Task: estimate the WC result for CsI5In4 in R-3m.
Answer: mean electron effective mass 0.35 electron masses

Q: What does DFT-r2SCAN give for Al2O5Ti in Pnnm (under biaxial strain of +3% in the (010) plane)?
A: The mean electron effective mass is 2.38 electron masses.

Task: estimate the TASK result for C6H4IN3 in Fdd2 (remark: doubtful).
Answer: mean electron effective mass 1.33 electron masses

Task: estimate the DFT (LDA) result for OF2 in Pnma (at 6 GPa).
Answer: mean electron effective mass 1.56 electron masses

Task: estimate the DFT-r2SCAN result for Ca2O4Pb in I4/mmm.
Answer: mean electron effective mass 0.43 electron masses

Task: estimate the DFT-r2SCAN result for ordered Cd0.875Hg0.125S0.75Se0.25 in P3m1.
Answer: mean electron effective mass 0.11 electron masses

Q: What does DFT-r2SCAN give for K2SSe3SrZn2 in P-1?
A: The mean electron effective mass is 0.26 electron masses.

Task: estimate the DFT-r2SCAN result for LiNbRuPb in F-43m.
Answer: mean electron effective mass 0.43 electron masses

Q: What does DFT-r2SCAN give for Fr2TeCl6 in Fm-3m?
A: The mean electron effective mass is 0.71 electron masses.

Task: estimate the DFT-r2SCAN result for Cl6Li2Te in P-31c.
Answer: mean electron effective mass 1.67 electron masses

Q: What does rev-vdW-DF2 give for BiGeLiTe3 in P3m1 (remark: doubtful)?
A: The mean electron effective mass is 0.29 electron masses.

Task: estimate the r2SCAN+D3(BJ) result for MoSe6W2 in P-6m2 (at 0.5 GPa).
Answer: mean electron effective mass 0.58 electron masses

Task: estimate the rev-vdW-DF2 result for Br5ClCs2Sn in I4mm.
Answer: mean electron effective mass 0.34 electron masses

Task: estimate the rev-vdW-DF2 result for C6H14F2N2O10Sn2 in P-1 (at 3 GPa) (remark: doubtful).
Answer: mean electron effective mass 2.10 electron masses

Task: estimate the r2SCAN+D3(BJ) result for C6H2F4O2 in P21/c (at 1 GPa).
Answer: mean electron effective mass 0.60 electron masses

Q: What does DFT-r2SCAN give for Cd3HgZn3S7 in R3m?
A: The mean electron effective mass is 0.16 electron masses.

Q: What does TASK give for CsTlMg2Sb2 in P-3m1?
A: The mean electron effective mass is 0.19 electron masses.

Q: What does rVV10 give for C7H6P2 in P21 (remark: doubtful: the cell isn't fully relaxed)?
A: The mean electron effective mass is 2.11 electron masses.

Task: estimate the r2SCAN+D3(BJ) result for C6H4N2O4 in P21/c (at 1.5 GPa).
Answer: mean electron effective mass 2.34 electron masses

Task: estimate the DFT-r2SCAN result for Cd2S5TeZn4 in P3 ((0001) biaxial strain, ε_∥ = -4.5%, ε_⊥ = 0).
Answer: mean electron effective mass 0.18 electron masses

Task: estimate the DFT-PBEsol result for AsGa5N2P2 in C2221 (remark: doubtful: it relaxed to a cell whose proportions differ from the given one's by over 8%).
Answer: mean electron effective mass 0.08 electron masses

Q: What does DFT-r2SCAN give for AgAlSe2SiTe2 in P1?
A: The mean electron effective mass is 1.06 electron masses.

Task: estimate the DFT-PBEsol result for GaHg2NaS4 in P1.
Answer: mean electron effective mass 0.10 electron masses

Task: estimate the HSE06+D3(BJ) result for C12H14Cl2N2O8 in P-1 (remark: doubtful).
Answer: mean electron effective mass 2.07 electron masses